DFT results

Compound & Symmetry & Method & Remark & Magnetic moment [μB/atom] \\
\hline
Mn-Fe-Ni compound Mn$_{2}$FeNi$_{2}$ & I4/mmm & r2SCAN & - & 0.00 \\
SmThN2Br & P3m1 & r2SCAN & 4f moments left out & 0.00 \\
cubic spinel Al$_{2}$S$_{4}$Zn & - & r2SCAN & - & 0.00 \\
Rb-Au compound Rb$_{3}$Au$_{7}$ & Cmmm & r2SCAN & - & 0.00 \\
lanthanum telluride LaTe$_{5}$ & P4/nmm & r2SCAN+rVV10 & - & 0.00 \\
BaCuFeO$_{5}$Sm & P4mm & r2SCAN & 4f moments left out & 0.00 \\
SrAlSi & P-6m2 & r2SCAN+rVV10 & - & 0.00 \\
NiAs-type IrSb & - & r2SCAN & - & 0.00 \\
lithium copper chloride Li$_{18}$Cu$_{5}$Cl$_{15}$ & Amm2 & optB86b-vdW & - & 0.00 \\
potassium nickel phosphide K$_{2}$NiP$_{2}$ & Cmcm & r2SCAN & - & 0.00 \\
Y-Nb-Tc-Os compound YNb$_{4}$TcOs$_{4}$ & P4/mmm & PBEsol & - & 0.00 \\
KBiTi2O6 & P3 & HSE06 & - & 0.00 \\